Computed values

monoclinic GaInSSe$_2$ (Cc, No. 9)
functional: DFT-PBEsol
conduction-band effective mass: 0.22 m0

perovskite potassium zinc fluoride (Pm$\bar{3}$m, No. 221), pressurized to 20 GPa
functional: DFT-r2SCAN
calculated E$_g$ (direct): 8.058 eV

InGa4BAs6 (P3m1)
functional: TASK
calculated energy band gap: 0.00 eV

cubic InPdRuCd (F$\bar{4}$3m, No. 216), fixed MgRuPdIn cell
functional: HISS+SOC
DOS near E$_F$ (about ±0.2 eV): 0.297 states/eV per atom
mean Fermi speed: 7.410 10⁵ m/s